Calculated properties

Compound; Symmetry; Case; Theory; Bader charge of the H atom in charge state +2 [e]; Bader charge of the H atom in charge state 0 [e]; Bader charge of the H atom in charge state -2 [e]
GaAlSb2; No. 115; hydrogen-on-antimony substitution (H_Sb), an ordered alloy; r2SCAN+rVV10; -0.80; -0.83; -0.70